DFT results

BF3 on alpha-cristobalite SiO2(101) bearing 4.9 surface Si-CH3 groups per nm², coverage 0.61 per nm², intact; HSE06-D3//r2SCAN+rVV10 (remark: not checked against measurements); ΔE_ads (negative means binding) -0.16 eV
H2S adsorption complex on an isolated two-dimensional MoS2 single layer, coverage 0.72 per nm², intact; ωB97M-V//r2SCAN+rVV10 (remark: not checked against measurements); ΔE_ads (negative means binding) -0.19 eV
N2 adsorbed on Ru(0001) with a precoverage of 7.9 CO nm⁻², 1.02 nm² cell; RPBE//rev-vdW-DF2 (remark: the same calculation in rev-vdW-DF2 missed its lab check on clean surfaces); binding energy to the surface (negative if bound) 0.63 eV; change in adsorption energy relative to the clean surface (positive = weaker binding) 0.94 eV
trimethylgallium adsorbed on an adsorbate-free Ir(111) surface, coverage 0.98 per nm², intact; vdW-DF2 (remark: the same calculation in r2SCAN+rVV10 missed its lab check; at best metastable, as a reacted form is lower in r2SCAN+rVV10); ΔE_ads (negative means binding) -0.51 eV
BCl3 on dimer-reconstructed diamond(100) (2×1) with a single H on each dimer atom, coverage 0.99 per nm², intact; ωB97M-V//r2SCAN+rVV10 (remark: not checked against measurements); ΔE_ads (negative means binding) -0.40 eV
H2S/Si(100)-(2×1)-H (one H bonded to each dimer atom), coverage 0.85 per nm², intact; ωB97M-V//r2SCAN+rVV10 (remark: not checked against measurements); ΔE_ads (negative means binding) -0.25 eV
SiCl4 adsorbed on Cu(111); RPBE//rev-vdW-DF2 (remark: the same calculation in rev-vdW-DF2 missed its lab check); binding energy to the surface (negative if bound) 0.32 eV; formation energy relative to HCl(g), SiH4(g) and H2(g) -2.43 eV
SiH2I2 adsorbed on fluorinated wurtzite ZnO(10-10), with 11.9 F per nm², coverage 0.75 per nm², intact; RPBE-D3//r2SCAN+rVV10 (remark: not checked against measurements; the surface is metastable, as it has a lower form; at best metastable, as a reacted form is lower in r2SCAN+rVV10); ΔE_ads (negative means binding) -0.50 eV
Mo(CO)6 on Si-terminated hexagonal MoSi2(10-11); r2SCAN+rVV10//rev-vdW-DF2 (remark: the same calculation in rev-vdW-DF2 missed its lab check); binding energy to the surface (negative if bound) -0.46 eV; energy of formation from Mo(s), CH4(g), H2O(g) and H2(g) 12.70 eV
AlCl3 adsorbed on amorphous Al2O3 with 7.2 OH per nm², coverage 0.90 per nm², intact; ωB97M-V//r2SCAN+rVV10 (remark: not checked against measurements; one small patch, and a learned potential made the glass; counts from the monomer, though the vapour can be largely dimers; the surface is metastable, as it has a lower form; a bond of the surface opens); ΔE_ads (negative means binding) -2.80 eV
SiMe2Cl2 adsorbed on TiN(111), with a full layer of NH in the places of the next N, coverage 1.08 per nm², intact; rev-vdW-DF2 (remark: not checked against measurements; an idealized termination); ΔE_ads (negative means binding) -0.42 eV
SiCl4 on an unpassivated rutile SnO2(110) surface, coverage 0.78 per nm², intact; ωB97M-V//r2SCAN+rVV10 (remark: not checked against measurements; depends on the slab's thickness; at best metastable, as a reacted form is lower in r2SCAN+rVV10); ΔE_ads (negative means binding) -1.01 eV